We ran GGA-PBEsol on lithium niobium oxide (LiNbO3) [No. 14] (+2% uniaxial strain along [010]) and found that its largest Li–ligand distance in the first coordination shell is 2.234 Å and its mean transverse strain ε_trans is -0.805 %.

When ordered Mg0.875Zn0.125O [No. 10] is calculated with r²SCAN, the a-axis length is 5.150 Å, the unit-cell edge length b is 2.975 Å, the c-axis length is 9.862 Å, the density is 4.057 g/cm³, the mean nearest-neighbor separation is 2.095 Å and the ∠(a, c) of the conventional cell is 100.0 °.

When ordered Mg0.5Cd0.5GeP2 [No. 82] (-2.4% biaxial strain in the (001) plane) is calculated with revTPSS, the effective mass of electrons is 0.35 mₑ.

When osbornite (TiN) (-1.5% uniaxial strain along [001]) is calculated with GFN1-xTB (tight binding), the elastic strain energy is 1.631 meV per atom and the axial stress under uniaxial loading (tensile positive) is -4.214 GPa.

When palladium platinum nickel silicide (PdPtNi6Si8) [No. 6] is calculated with GGA-PBEsol, the formation enthalpy is -0.6 eV per atom.

We ran PET-MAD-S 1.6 (machine-learned potential) on ordered HgS0.5Te0.5 [No. 156] and found that its formation enthalpy is -0.2 eV per atom.

We ran rigid-ion Morse (force field) on 2H-ScCuO2 [No. 194] (remark: without LO-TO splitting) and found that its highest phonon wavenumber at q = 0 (without LO–TO splitting) is 865 cm⁻¹.

When tetradymite-type Sb2SeTe2 (+2.4% uniaxial strain along [0001]) is calculated with PBE+D3(BJ), the elastic strain energy is 1.729 meV per atom and the axial stress under uniaxial loading (tensile positive) is 0.776 GPa.

When Au4NF [No. 215] (at 2.5 GPa) is calculated with PET-MAD-S 1.6 (machine-learned potential), the minimum optical phonon frequency ω_min at the Γ point (imaginary modes negative) is 14.90 cm⁻¹.

When K2TaNbO6 [R3m] (at 4 GPa) is calculated with r2SCAN+rVV10, the effective mass of electrons is 0.48 mₑ.

When ordered KCl0.75Br0.25 [No. 47] (+2.4% biaxial strain in the (010) plane) is calculated with DFT-LDA, the effective mass of electrons is 0.36 mₑ.

When Zr4CN3 [No. 221] (-3% biaxial strain in the (001) plane) is calculated with PET-MAD-S 1.6 (machine-learned potential), the elastic strain energy is 41.62 meV per atom and the ⟨σ∥⟩ (tension positive) is -19.64 GPa.

When the Sc-Ir-Co compound Sc4Ir7Co [No. 12] (+2.4% uniaxial strain along [001]) is calculated with MACE-MPA-0 (machine-learned potential), the elastic strain energy is 6.148 meV per atom and the axial stress under uniaxial loading (tensile positive) is 4.955 GPa.

We ran PET-OMat-S (machine-learned potential) on titanium tungsten oxide (TiWO5) [No. 31] (+1% biaxial strain in the (010) plane) and found that its volume is 14 Å³/atom.

When strontium aluminum titanium oxide (SrAl2TiO6) [No. 123] is calculated with GGA-PBE, the formation enthalpy is -2.6 eV per atom.

We ran DFT-LDA on the Cr-Tl compound Cr2Tl [No. 139] (+1.5% uniaxial strain along [001], other dimensions held) and found that its density of states within about 0.2 eV of the Fermi energy is 0.936 states/eV per atom and its avg. Fermi velocity vF is 3.042 10⁵ m/s.